Simulation summary

r2SCAN meta-GGA run on 4H-SiC (space group P63mc), F on C's site next to Ti on Si's site, 4H polytype, charge -1, on the C site with 4 Si at 1.89 Å and the Si site with 4 C at 1.89 to 1.90 Å (remark: such values missed their lab check) finished: C 1s BE(defective) − BE(pristine), initial state only, 2-atom mean for the lower-valued of 2 kinds of site at 3.6 Å from the defect centre = -0.64 eV, C 1s BE shift vs. defect-free bulk in the initial-state approximation (single atom 3.6 Å from the defect centre, higher-valued of 2 environments at this distance) = -0.24 eV